Computed values

At the r2SCAN meta-GGA level, MgPd2Al (space group P4/mmm) shows a L* of 82, a CIELAB a* (+ red, − green) of 3, a b* value of 29 and a CIE 1976 a,b chroma of 29.